DFT results

TiPS (Immm) by DFT-r2SCAN -> real dielectric function ε1(633 nm) 17, imaginary part of the relative permittivity at 633 nm 13
hexagonal Cu4Sc3Ge2 (P-62m) by DFT-r2SCAN -> real dielectric function ε1(633 nm) 5.1, imaginary part of the relative permittivity at 633 nm 20
Sr3La3MgTe8 (R-3m) by r2SCAN+rVV10 -> real dielectric function ε1(633 nm) 6.7, imaginary part of the relative permittivity at 633 nm 0.26
tetragonal SnMg2LaN (P4/mmm) by DFT-r2SCAN -> real dielectric function ε1(633 nm) 11, imaginary part of the relative permittivity at 633 nm 14